First-principles data

r2SCAN+SOC run on Ba3 Sb3 Y1 (C2/c, #15), Rb(Ba) defect (4-fold site), 1 of 12 replaced (remark: doubtful: it includes the strain energy of another functional's geometry) finished: substitution energy = 1.78 eV
r2SCAN+D3(BJ) run on GeGa4Se7 (Pc), Cl substituting for Se (site 2 of 7), 1 in 28 finished: calculated widest gap near the Fermi level = 1.802 eV, calculated gap between filled and empty levels = 0.000 eV
r2SCAN+SOC run on Ir4 Mg1 Sb3 Sr2 (C222, #21), Pt(Ir) defect (site 1 of 3), 1 of 12 replaced finished: density of states within about 0.4 eV of the Fermi level = 0.510 states/eV per atom
HLE17 run on Ge2 O6 Zr1 (C2/c, #15), Bi(Zr) defect, 1 of 4 replaced finished: net spin moment of the cell = 1.004 μB, largest spin moment on one atom = 0.199 μB
DFT (PBEsol) run on (101̄0)-oriented Ca1 Hg1 Sn1 surface (P6₃mc, #186), 8.3-Å-thick slab finished: work function = 4.16 eV
r2SCAN+D3(BJ)-ATM run on Cu2 Se3 Si1 (Imm2, #44) finished: volume = 20.4 Å³/atom
vdW-DF2 run on rhombohedral β-CuCNS, Te(N) defect, 1 of 13 replaced finished: net spin moment of the cell = 1 μB, largest spin moment on one atom = 0.543 μB
DFT (PBEsol) run on Np1 Te1 (Fm3̄m, #225) finished: volume = 28.4 Å³/atom
DFT (PBEsol) run on Ge2 O3, Se(O) defect in a sheet, 1 of 18 replaced finished: substitution energy = 3.27 eV
HSE06 hybrid DFT run on CdSnCl6 (R-3) finished: volume = 25.5 Å³/atom
HSE06 hybrid DFT run on Ge5 Se5 Sn1 Te1 (P3m1, #156), Ge(Te)× defect, 48-atom simulation cell finished: calculated widest gap near the Fermi level = 0.208 eV, calculated gap between filled and empty levels = 0.000 eV
HSE06 hybrid DFT run on Br3 Y1, 2D form finished: calculated widest gap near the Fermi level = 5.434 eV, calculated gap between filled and empty levels = 5.434 eV
HSE12 run on C3 Nb2 Ta3 Ti1 (P3m1, #156) finished: density of states within about 0.4 eV of the Fermi level = 0.293 states/eV per atom
DFT-LDA run on Sc4BiAsSe2 (P2/m), S substituting for Se (site 2 of 2), 1 in 8 finished: density of states within about 0.4 eV of the Fermi level = 0.462 states/eV per atom
r2SCAN meta-GGA run on Mg4AlSn (P4/mmm) finished: lattice constant a = 4.709 Å, lattice constant c = 6.739 Å
HSE06 hybrid DFT run on (110)-oriented Co1 H6 Rb3 surface (Fm3̄m, #225), 6.0-Å-thick slab finished: electron affinity = 1.13 eV